First-principles data

Formula  Symmetry  Functional  Imaginary part of the interband dielectric function at 3 eV  Imaginary part of the interband dielectric function at 5 eV
hexagonal BaGa$_3$Zn$_2$  #191  r2SCAN  13  4.1